First-principles data

crystal	symmetry	system	functional	remark	result
monoclinic FeNiSe<sub>4</sub>	C2/m	isolated sheet, layer count 1	HSE06 hybrid DFT	-	density of states within about 0.2 eV of the Fermi energy 0.184 states/eV per atom; DOS spin polarization near E<sub>F</sub> 70.07 %; max. atomic spin moment m<sub>s</sub> 2.576 μB
tetragonal Zr<sub>2</sub>NbAu	P4/mmm	-	r2SCAN meta-GGA	-	density of states within about 0.2 eV of the Fermi energy 0.953 states/eV per atom; average band velocity magnitude at E<sub>F</sub> 3.985 10⁵ m/s
orthorhombic HfGe (100) surface	Cmcm	9.3-Å-thick slab	r2SCAN+D3(BJ)+SOC	doubtful	density of states within about 0.2 eV of the Fermi energy 0.599 states/eV per atom
rhombohedral Nb<sub>7</sub>Ir<sub>6</sub> (10-11) surface	R-3m	13.4-Å-thick slab	HSE06 hybrid DFT	-	density of states within about 0.2 eV of the Fermi energy 0.770 states/eV per atom